Simulation summary

- surface reaction RuO(Me-amd)(ads) → RuO(ads) + Me-amd(ads) on Ru(0001), Me-amd: N,N'-dimethylacetamidinate: harmonic transition-state theory on RPBE//rev-vdW-DF2 log10 of the forward rate constant in s⁻¹ (200 °C) 13.0, log10 of the forward rate constant in s⁻¹ (300 °C) 13.1, log10 of the forward rate constant in s⁻¹ (400 °C) 13.1, log10 of the backward rate constant in s⁻¹ (300 °C, per site at unit coverages) 7.9